The (100) surface plane of Co3Ga (space group I4/mmm) (slab thickness = 5.4 Å) was studied in PBEsol, where its work function equals 4.77 eV.
Within r2SCAN+D3(BJ), the (010) surface of BiSeI (space group Pnma) (6.3 Å film) (remark: doubtful: it includes the strain energy of another functional's geometry) is found to have a γ_surf of 0.48 J/m2.
Within r²SCAN, P(O) (site 2 of 4) in calcium monoaluminate (space group P2_1/m) (x_P = 3.12%) is found to have a theoretical widest band gap in the vicinity of the Fermi level of 2.201 eV and a theoretical E_gap (HOMO-LUMO) of 1.422 eV.
Within MACE-MPA-0 (machine-learned potential), cubic Mn2FeGa is found to have a V/N of 12.3 Å^3/atom.
Te(Se) (site 1 of 4) in Zn3SSe2 (space group Cm) (1 out of 12) was studied in r²SCAN, where its energy of substitution equals 0.86 eV.
Ag substituting for Au in MgYAuCu (space group F-43m) (1 in 8) was studied in r²SCAN, where its energy of substitution equals 1.11 eV.
Within LDA, the (10-10) surface plane of Ca3STe2 (space group P6_3/mmc) (slab thickness = 3.7 Å) is found to have an E_vac − E_CBM of 3.31 eV.
Within LDA, a neutral Br vacancy (2-fold site) in CsLaIn2Br6 (space group R3) (30-atom cell, from the pure elements) (remark: doubtful: it includes the strain energy of another functional's geometry) is found to have a defect formation energy of 4.02 eV.
Within HSE06, a neutral As-on-In antisite in InAl5As6 (space group C2) (48-atom cell, from the pure elements) is found to have a defect formation energy of 2.10 eV.
Within HSE06, neutral Si(Te) in Sc5Si2Te (space group Fmmm) (32-site supercell, all Δμ = 0 relative to the elemental phases) (remark: doubtful: it includes the strain energy of another functional's geometry) is found to have a defect formation energy of 0.68 eV.
Br substituting for Te (site 1 of 4) in Sn5Te7 (space group P-3m1) (1 in 21) was studied in r2SCAN+rVV10, where its average DOS within approximately ±0.4 eV of the Fermi level equals 0.485 states/eV per atom.
Within PBEsol, Li12As2BiP (space group Imm2) is found to have an average distance between P and its 11 nearest neighbours of 2.674 Å.
Y2RhZn6 (space group P-3m1) was studied in SG4, where its theoretical E_gap equals 0.00 eV.
A thin (11-20)-oriented layer of Ni2CuIn2 (thickness t ≈ 8 Å (ordered-cell indices)) was studied in SOGGA, where its average DOS within approximately ±0.2 eV of the Fermi level equals 0.631 states/eV per atom.
Al substituting for Ni (site 1 of 2) in Cs4CdNi3F12 (space group R-3m) (1 in 6) was studied in PBEsol, where its net μ_spin per cell equals 9 Bohr magnetons and its maximum atom-resolved spin moment equals 1.645 Bohr magnetons.
Within r²SCAN, Hf4Ti2SiGe3 (space group Amm2) is found to have a calculated density of 9.906 g/cm³, a mean nearest-neighbour (NN) spacing of 2.625 Å, a unit-cell parameter a of 3.738 Å, a b of 9.742 Å, a lattice constant c of 9.720 Å and an average distance between Si and its 9 nearest neighbours of 2.704 Å.
B substituting for C (site 2 of 5) in TaNb9C5 (space group P3m1) (20% B) was studied in HSE06, where its average DOS within approximately ±0.4 eV of the Fermi level equals 0.344 states/eV per atom.
K2AuBi (space group Cmcm) was studied in HSE06, where its theoretical widest band gap in the vicinity of the Fermi level equals 1.442 eV and its theoretical E_gap (HOMO-LUMO) equals 1.442 eV.
Neutral V(Yb) in Yb4As3 (space group I-43d) (ytterbium-rich, 28 atoms/cell) was studied in PBEsol, where its defect formation energy equals 4.02 eV.
Y5CuIn4 (space group P4/mmm) was studied in r²SCAN, where its average DOS within approximately ±0.2 eV of the Fermi level equals 0.614 states/eV per atom.
Sn4Ge3Si5 (space group P3m1) was studied in HSE06, where its theoretical E_gap (HOMO-LUMO) equals 0.080 eV.
Within HSE06, Ge(W) in tungsten hemiboride (space group I4/mcm) (1 out of 16) is found to have an energy of substitution of 2.20 eV.
chromium metal (space group Im-3m) was studied in r²SCAN, where its unit-cell parameter a equals 2.820 Å. As measured, it has a = 2.88 Å (bcc, 298 K).
Ga(In) in Ba2InSbO6 (space group Fm-3m) (1 out of 4) was studied in r²SCAN, where its theoretical widest band gap in the vicinity of the Fermi level equals 1.431 eV and its theoretical E_gap (HOMO-LUMO) equals 1.431 eV.
Within LC-ωPBE, Te(P) in chalcopyrite-type CuPN2 (1 out of 8) is found to have a theoretical E_gap (HOMO-LUMO) of 6.033 eV, a net μ_spin per cell of 1 Bohr magnetons and a maximum atom-resolved spin moment of 0.173 Bohr magnetons.
The (11-20) surface of Ti3TaC2N2 (space group R-3m) (4.6 Å film) was studied in rev-vdW-DF2, where its average DOS within approximately ±0.2 eV of the Fermi level equals 0.479 states/eV per atom.
MgCu2SiSSe3 (space group Cm) was studied in PET-OMat-S+D3(BJ) (machine-learned potential) (remark: without LO-TO splitting), where its ω_max(Γ) equals 466 1/cm.
Within r²SCAN, Ti(Sn) in δ-AuSn (x_Ti = 6.25%) is found to have a unit-cell parameter a of 4.336 Å, a lattice constant c of 5.603 Å and a lattice volume change on a per-atom basis of -1.026 %.
Within HSE06, Cu substituting for Nb in C15 NbCr2 (space group Fd-3m) (1 in 8) is found to have an average DOS within approximately ±0.4 eV of the Fermi level of 0.518 states/eV per atom.
VIr3 (space group P6_3/mmc) was studied in r2SCAN+SOC, where its ΔHf equals -0.55 eV/atom.
Mg2PbMnO6 (space group R3) was studied in HLE16 (remark: doubtful), where its directional harmonic mean hole mass ⟨1/mh*⟩⁻¹ equals 3.446 mₑ.
The (11-20) surface plane of RbLaSe2 (space group R-3m) (slab thickness = 4.4 Å) was studied in HSEsol (remark: doubtful: it includes the strain energy of another functional's geometry), where its γ_surf equals 0.48 J/m2.